DFT results

| crystal | symmetry | system | functional | total (electronic + ionic) dielectric constant |
|---|---|---|---|---|
| Ca2ZnO3 | Pnma | - | r2SCAN+D3(BJ)-ATM | 13.8 |
| YAl3O6 | R3 | +2.25% uniaxial strain along [0001] | r2SCAN+D3(BJ) | 13.3 |
| beryllium mercury zinc sulfide BeHgZn2S4 | R3m | -0.75% uniaxial strain along [1-100] | r²SCAN | 11.0 |
| potassium sodium barium bromide KNaBa2Br6 | R3 | - | r²SCAN | 5.8 |